Calculated properties

Calculations on Mo substituting for Bi in Y3Bi2S (P-3m1) (1 in 8) with r2SCAN yield an average DOS within approximately ±0.4 eV of the Fermi level of 0.338 states/eV per atom.

Calculations on BaPdRhCd (Pmn21) with r²SCAN+D3(BJ) yield an average DOS within approximately ±0.4 eV of the Fermi level of 0.594 states/eV per atom.

Calculations on neutral antisite boron on the gallium sublattice in Sc2Rh5GaB2 (No. 127) (periodic cell with 40 atoms) with PBEsol yield an average DOS within approximately ±0.4 eV of the Fermi level of 0.314 states/eV per atom.

With HSE06, we obtain for indium incorporated on the gallium sublattice (site 2 of 5) in Ba2CuGa7 (No. 35) (1 in every 21 substituted) (remark: doubtful) an average DOS within approximately ±0.4 eV of the Fermi level of 0.296 states/eV per atom.

Calculations on bismuth incorporated on the titanium sublattice in 1T-titanium(IV) telluride (No. 164) (1 in every 9 substituted) with rVV10 yield an average DOS within approximately ±0.4 eV of the Fermi level of 0.551 states/eV per atom.

With r²SCAN+rVV10, we obtain for TiCrCo2 (No. 123) (remark: doubtful) an average DOS within approximately ±0.4 eV of the Fermi level of 0.419 states/eV per atom, a degree of spin polarisation around EF of 65.18 % and a largest local spin magnetic moment μ_spin of 2.444 Bohr magnetons.

With rev-vdW-DF2, we obtain for SrCa5Zn6 (No. 12) an average DOS within approximately ±0.4 eV of the Fermi level of 0.668 states/eV per atom.

With LDA, we obtain for lead incorporated on the tin sublattice in TiSnTaSe6 (No. 156) (1 in every 4 substituted) an average DOS within approximately ±0.4 eV of the Fermi level of 0.419 states/eV per atom.

With PBEsol, we obtain for ZnCo5Al3Si6 (No. 12) (middle dopant–dopant configuration) an average DOS within approximately ±0.4 eV of the Fermi level of 0.254 states/eV per atom.

Calculations on Au substituting for Ni in CoNiCuAl3 (P4mm) (1 in 4) with r2SCAN yield an average DOS within approximately ±0.4 eV of the Fermi level of 0.261 states/eV per atom, a degree of spin polarisation around EF of 11.20 %, a cell spin magnetic moment of 2.353 Bohr magnetons and a largest local spin magnetic moment μ_spin of 0.843 Bohr magnetons.

With r²SCAN+SOC, we obtain for neutral interstitial nitrogen in Sc2Pd2Pb (No. 127) (periodic cell with 30 atoms) an average DOS within approximately ±0.4 eV of the Fermi level of 0.505 states/eV per atom.

With BEEF-vdW, we obtain for zirconium incorporated on the yttrium sublattice in Mg3Y3Ir2Zn (No. 157) (1 in every 9 substituted) an average DOS within approximately ±0.4 eV of the Fermi level of 0.677 states/eV per atom.

With PBEsol, we obtain for germanium incorporated on the bismuth sublattice in YSc2CBi (No. 10) (1 in every 6 substituted) an average DOS within approximately ±0.4 eV of the Fermi level of 0.691 states/eV per atom.

Calculations on arsenic incorporated on the palladium sublattice in Pd3In7 (No. 229) (1 in every 12 substituted) with HSE06 (remark: doubtful) yield an average DOS within approximately ±0.4 eV of the Fermi level of 0.212 states/eV per atom.

Calculations on a neutral Sn-on-Sc antisite in Sc3Cu4Sn2 (P31m) (27-atom cell) with r²SCAN+SOC yield an average DOS within approximately ±0.4 eV of the Fermi level of 0.502 states/eV per atom.

Calculations on CaLa2Cu4Si4 (No. 71) with LDA yield an average DOS within approximately ±0.4 eV of the Fermi level of 0.436 states/eV per atom.